Calculations on Ta3NbRu2 (Amm2) with vdW-DF3-opt2 yield a volume of 16.4 Å³ per atom.
Calculations on a Ti3Cu2Al4(010) slab (C2/m) (8.5 Å thick layer) with hybrid DFT (HSE06) yield a work function of 4.52 eV.
With hybrid DFT (HSE06), we obtain for a RbHS(100) slab (Cmcm) (9.8 Å thick layer) a theoretical band gap of 4.00 eV.
With DFT-PBEsol, we obtain for a Si substitutional on As (SiAs) (next to 4 Al) in GaAl3N2As2 (P3m1) (1 of 8 replaced) a density of states within about 0.4 eV of the Fermi level of 0.166 states/eV per atom.
Calculations on the neutral Se vacancy (VSe) (site 5 of 5) in MgZn6Se5Te2 (R3m) (pure-element reservoirs, 42-atom supercell) with r2SCAN+D3(BJ) (remark: doubtful: it includes the strain energy of another functional's geometry) yield a defect formation energy of 4.34 eV.
Calculations on a neutral Ni-on-Y antisite in YNiCuZn (R3m) (32-atom cell) with DFT (r2SCAN) yield a mean outward shift of the defect site's first shell of neighbours of -0.069 Å and a largest shift of a host atom of 0.466 Å.
Calculations on the neutral P vacancy (VP) (site 5 of 5) in Ga6AlP5As2 (Cm) (pure-element reservoirs, 42-atom supercell) with optPBE-vdW (remark: doubtful: it includes the strain energy of another functional's geometry) yield a defect formation energy of 3.63 eV.
With HISS, we obtain for Ru2Cu3Pt5Al4 (Amm2) a theoretical band gap of 0.00 eV.
With DFT (LDA), we obtain for CdZn6O7 (Imm2) a theoretical widest gap near the Fermi level of 0.381 eV and a theoretical gap between filled and empty levels of 0.381 eV.
With DFT (r2SCAN), we obtain for In4TaNb3O16 (C2) a density of 6.682 g/cm³, a mean distance to the nearest neighbour of 1.958 Å, a lattice constant a of 9.687 Å, a lattice constant b of 11.60 Å, a lattice constant c of 7.082 Å and a β of the conventional cell of 132.8 °.
Calculations on a Sn substitutional on Ir (SnIr) in Ba2IrO4 (I4/mmm) (1 of 5 replaced) with r2SCAN+SOC yield a density of states within about 0.4 eV of the Fermi level of 0.344 states/eV per atom.
With r2SCANh, we obtain for AgCuIn2Te4 (I-42m) a theoretical band gap of 0.69 eV.
With hybrid DFT (HSE06), we obtain for a neutral Mo self-interstitial (Mo_i) in TaMo3S7Te (P3m1) (36 atoms per supercell) a density of states within about 0.4 eV of the Fermi level of 0.176 states/eV per atom.
Calculations on a neutral Ni-on-Pd antisite in PdNi2InSb (P3m1) (30-atom cell) with DFT (r2SCAN) yield a density of states within about 0.4 eV of the Fermi level of 0.521 states/eV per atom.
Calculations on Y2Sb4O8BrCl (I4/mmm) with DFT (r2SCAN) yield a bulk modulus of 83 GPa.
With hybrid DFT (HSE06), we obtain for a slab model of the (001) surface of La4GeSb (~9 Å thick, indexed on the ordered crystal's axes, outermost Sb replaced by Bi) a work function of 3.52 eV.
With r2SCAN+rVV10, we obtain for a CsHO(100) slab (Pnma) (11.0 Å thick layer) a theoretical smallest direct gap of 3.309 eV.
Calculations on a neutral N antisite on the C site (NC) in CoAg3C6N6 (P-31m) (pure-element reservoirs, 32-atom supercell) with DFT-PBEsol yield a defect formation energy of 0.49 eV.
With DFT (LDA), we obtain for a Sr substitutional on Na (SrNa) in NaAg2AlF6 (R-3) (1 of 4 replaced) a theoretical widest gap near the Fermi level of 1.777 eV and a theoretical gap between filled and empty levels of 0.000 eV.
With WC, we obtain for a Ca2CdAsSb(100) slab (Cmc2_1) (6.6 Å thick layer) an ionization potential of 3.81 eV.
Calculations on a ScZrTaO6(100) slab (P4_2nm) (4.8 Å thick layer) with WC yield an ionization potential of 7.52 eV.
Calculations on Br substituting for S in Y4SeS2 (R-3m) (1 in 8) with BEEF-vdW (remark: doubtful: it includes the strain energy of another functional's geometry) yield a substitution energy of 2.28 eV.
Calculations on a CaCu4Zn2(101) slab (I4/mmm) (11.7 Å thick layer) with DFT-PBEsol yield a surface energy of 1.42 J/m².
With DFT (r2SCAN), we obtain for Zr3MoRu2Si3 (Amm2) a volume of 16.1 Å³ per atom.